Calculations on Ba2BiSbO6 in R-3 with r²SCAN yield a hole mass (in the ab plane) of 0.80 m_e and a hole mass (along c) of 0.82 m_e.
With r²SCAN, we obtain for Rb2MoO3(SeO3) in Pnma a hole mass (along a) of 11 m_e and a hole mass (along b) of 24 m_e.
Calculations on Ti3NbO8 in C2/m with r²SCAN+U yield a hole mass (at 45° from c) of 5.7 m_e and a hole mass (along b) of 8.5 m_e.
With r²SCAN+U+rVV10, we obtain for TlCuCoCl5 in P1 a hole mass (at 14° from [110]) of 3.0 m_e, a hole mass (at 18° from [101]) of 6.7 m_e and a hole mass (at 16° from [1−10]) of 21 m_e.
With r²SCAN, we obtain for RbK2LiPb4 in Cmcm a hole mass (along a) of 0.071 m_e, a hole mass (along c) of 0.50 m_e and a hole mass (along b) of 32 m_e.
With r²SCAN+rVV10, we obtain for C11H13N5O4 in P21 a hole mass (along b) of 4.8 m_e and a hole mass (along a) of 9.9 m_e.
With r²SCAN+rVV10, we obtain for Sb2P4O13 in C2/c a hole mass (along b) of 1.4 m_e, a hole mass (at 8° from a) of 4.6 m_e and a hole mass (at 8° from the normal to the ab plane) of 18 m_e.
With r²SCAN+rVV10, we obtain for HgRuBr2F4 in C2/m a hole mass (at 8° from a) of 7.1 m_e and a hole mass (along b) of 7.4 m_e.